First-principles data

tetragonal Sr2IrPt3In4 (space group P-4m2); PET-OMAD-S (machine-learned potential); E_f: -0.54 eV/atom
Ir3PtPd3Al (space group C2/c); PET-OMat-S (machine-learned potential); E_f: -0.15 eV/atom
monoclinic Ca2UAs2O10 (space group C2/m); r2SCAN; E_f: -2.46 eV/atom
trigonal Fe2Co3Al (space group P-3m1); MACE-MPA-0 (machine-learned potential); E_f: -0.25 eV/atom
tetragonal Pb2CdS3 (space group I4/mmm); SevenNet-0 (machine-learned potential); E_f: -0.53 eV/atom
trigonal TaNbFe4 (space group P-3m1); MACE-MPA-0 (machine-learned potential); E_f: -0.16 eV/atom
tetragonal BeCdGe2As4 (space group I-42m); optPBE-vdW; E_f: -0.09 eV/atom
Ta2Te8ICl (space group C2); LDA (remark: doubtful: it includes the strain energy of another functional's geometry); E_f: -0.38 eV/atom
hexagonal Mg7Li (space group P-6m2); LAK; E_f: -0.01 eV/atom
monoclinic Sr2Ru2CP2 (space group C2/m); optB88-vdW (remark: doubtful: it includes the strain energy of another functional's geometry); E_f: -0.76 eV/atom
monoclinic Hf8Co4As3P (space group Cm); r2SCAN; E_f: -0.80 eV/atom
Mn2Co5Pt (space group P4mm); vdW-DF2; E_f: 0.00 eV/atom